DFT results

RPBE//rev-vdW-DF2 run on CH3CHOH* on Rh(111) bearing 2.5 pre-adsorbed N,N′-dimethylacetamidinate (Me-amd) ligands per nm², 1.57 nm² cell, Me-amd: N,N'-dimethylacetamidinate (remark: the same calculation in rev-vdW-DF2 missed its lab check on clean surfaces) finished: formation energy (against CH4(g), H2O(g) and H2(g)) = 3.03 eV
optB88-vdW//rev-vdW-DF2 run on cyclic adsorbate cyclo[CCCH2CH2CH(O)CCHCH] on an Ir(100) slab (remark: the same calculation in rev-vdW-DF2 missed its lab check) finished: formation energy (against H2O(g), CH4(g) and H2(g)) = 7.12 eV
rev-vdW-DF2 run on Ru(PF3) adsorbed on Al/Ru-terminated RuAl(110) (remark: this method missed its lab check) finished: formation energy (against Ru(s), HF(g), PH3(g) and H2(g)) = -1.34 eV
rev-vdW-DF2 run on HCOO on CO-precovered Ru(0001) (5.9 CO/nm²), surface cell area 1.02 nm² (remark: this method missed its lab check on clean surfaces) finished: formation energy (against H2O(g), CH4(g) and H2(g)) = 0.63 eV, change in adsorption energy from the clean surface (positive if weaker) = -0.04 eV